Computed values

## Hf2ZrTiS8, sheet
PBEsol results
ionization energy: 6.16 eV

## SnGeBi4Te8 (No. 12), two-dimensional (2D) nanosheet, 1 layer
vdW-DF-C09 results
ionization energy: 5.17 eV

## InAlPSb (R3m), (11-20) surface, 8.5 Å film
HSE06@PBE results
ionization energy: 5.39 eV

## (101) Bi2O2Se surface (No. 139), 7.4 Å film
PBEsol results
ionization energy: 4.78 eV
expt.: Bi2O2Se (I4/mmm): ionisation energy = 5.1 eV (n-type, valence band level)

## corundum-type In2O3 (R-3c), (0001) surface, 4.9 Å film
PBE0@PBE results
ionization energy: 7.17 eV
expt.: In2O3 (Ia-3): ionisation energy = 8.15 eV

## HfSiO4 (I41/amd), (110) surface, 7.0 Å film
HSE06@PBE results
ionization energy: 9.13 eV

## SnHfO4 (I41md), (110) surface, 9.7 Å film
LDA results
ionization energy: 8.13 eV

## (110) ordered PbS0.4Se0.6 surface (No. 12), 16.4 Å film
LDA results
ionization energy: 4.78 eV

## NaN3 (C2/m), (100) surface, 17.7 Å film
LDA results
ionization energy: 5.76 eV

## GeO2, (001)-oriented slab, about 7 Å thick, with Hf for the outermost Ge
PBEsol results
ionization energy: 3.85 eV

## (001) diamond-cubic Ge surface, 8.5 Å film, hydrogen-capped
r2SCAN+rVV10 results
ionization energy: 4.97 eV

## (11-20) MnHgSeTe surface (No. 156), 8.8 Å film
LDA results
remark: not the ground state
ionization energy: 4.95 eV

## (11-20) In3NP2 surface (No. 156), 3.9 Å film
r2SCAN results
ionization energy: 5.65 eV

## NbS2I2, Te substituting for I in a sheet, 8.33% Te
HSE06@PBE results
ionization energy: 5.77 eV

## Ag2Se (Cmcm), (100) surface, 6.9 Å film
PBEsol results
ionization energy: 5.23 eV

## GeSSe (P2/m), sheet, 3 layers
r2SCAN results
ionization energy: 5.93 eV

## (010) LiC surface (No. 71), 9.6 Å film
PBEsol results
ionization energy: 6.17 eV

## (100) GaAl2Sb2As surface (No. 44), 8.6 Å film
PBE results
ionization energy: 4.93 eV

## CdH2O2 (P-3m1), sheet, 2 layers
rev-vdW-DF2 results
ionization energy: 4.54 eV

## (010) PbCd4S5 surface (No. 12), 5.8 Å film
PBEsol results
ionization energy: 4.74 eV

## (11-20) wurtzite InN surface (No. 186), 9.0 Å film
AM05 results
ionization energy: 5.31 eV

## wurtzite ZnS (P63mc), (10-10) surface, 6.6 Å film
r2SCAN results
ionization energy: 6.21 eV
expt.: ZnS (phase not stated): ionisation energy = 7.5 eV

## (010) CSi2N4 surface (No. 11), 6.9 Å film
PBE results
ionization energy: 5.20 eV

## (100) ordered Zr0.5Ti0.5O2 surface (No. 51), 9.7 Å film
PW91 results
ionization energy: 6.48 eV

## Ca3SnH2 (Cmcm), (110) surface, 13.8 Å film
PBEsol results
ionization energy: 2.87 eV

## (11-20) CuPt-ordered GaP0.5As0.5 surface, 11.8 Å film
r2SCAN results
ionization energy: 5.34 eV

## (11-20) ordered Sn0.25Si0.75 surface (No. 160), 10.2 Å film, hydrogen-capped
PBE results
ionization energy: 4.62 eV

## ordered InTe0.5Se0.5, two-dimensional (2D) nanosheet
r2SCAN results
remark: doubtful
ionization energy: 5.54 eV

## Hf2Sn2Se3S5 (Cm), sheet, 2 layers
HSEsol results
remark: doubtful
ionization energy: 6.74 eV

## (010) monoclinic ZrO2 surface, 10.5 Å film
PBE results
ionization energy: 3.65 eV

## (10-10) Li3YBi2 surface (No. 164), 8.1 Å film
PBE results
ionization energy: 3.56 eV

## R8 Sn (R-3), (11-20) surface, 12.7 Å film, hydrogen-capped
r2SCAN results
ionization energy: 4.47 eV